Crystal	Case	Functional	Remark	Result
TaIr on β-Ga2O3(010)	-	r²SCAN with HSE06 band edges	this method failed its lab check	electron Schottky barrier 0.35 eV; hole Schottky barrier 3.83 eV
Al (111)/PdF<sub>4</sub> (100) stack	-	r²SCAN+rVV10 with HSE06 band edges	this method failed a lab check: a barrier's change between two metals on one substrate	electron Schottky barrier 1.25 eV; hole Schottky barrier 1.71 eV
NiP on Ga2AsSb(001)	-	r²SCAN with HSE06 band edges	this method failed its lab check	electron Schottky barrier 0.21 eV; hole Schottky barrier 0.20 eV
TaTe<sub>4</sub> (110)/cubic La<sub>2</sub>O<sub>3</sub> (110) stack	-	r²SCAN+rVV10 with HSE06 band edges	this method failed a lab check: a barrier's change between two metals on one substrate	electron Schottky barrier 3.34 eV; hole Schottky barrier 1.57 eV
Te substituting for Ge at the NiGe(010)/Ge(001) interface	1.55×10¹⁴ per cm²	HSE06	a lone dopant may differ; an idealized interface; the same calculation in r2SCAN failed its lab check	Schottky barrier height for electrons, φ<sub>Bn</sub> 0.30 eV; Schottky barrier height for holes 0.45 eV
Ru (10-11)/ScAl<sub>3</sub>N<sub>4</sub> (010) [wurtzite (11-20)] stack	-	r²SCAN+rVV10 with HSE06 band edges	this method failed a lab check: a barrier's change between two metals on one substrate	electron Schottky barrier 2.47 eV; hole Schottky barrier 2.57 eV
film of Au (111) on SrMoO<sub>4</sub> (112)	-	r²SCAN+rVV10 with HSE06 band edges	-	electron Schottky barrier 1.96 eV
Ni<sub>2</sub>Si/Si (001) interface, with interfacial Se	-	r²SCAN with HSE06 band edges	this method failed its lab check	electron Schottky barrier 0.35 eV; hole Schottky barrier 0.77 eV
Hf3Rh5 on GaN(000-1)	-	r²SCAN with HSE06 band edges	this method failed its lab check	electron Schottky barrier 1.08 eV; hole Schottky barrier 2.07 eV
ZrN (100)/As<sub>2</sub>SO<sub>6</sub> (001) stack	-	r²SCAN+rVV10 with HSE06 band edges	this method failed a lab check: a barrier's change between two metals on one substrate	electron Schottky barrier 1.81 eV; hole Schottky barrier 3.90 eV
film of Cu<sub>3</sub>Au (111) on LaInO<sub>3</sub> (100)	-	r²SCAN+rVV10 with HSE06 band edges	-	electron Schottky barrier 1.79 eV
PtGe/β-Ga<sub>2</sub>O<sub>3</sub> (001) interface	-	r²SCAN with HSE06 band edges	this method failed its lab check	electron Schottky barrier 0.68 eV; hole Schottky barrier 3.51 eV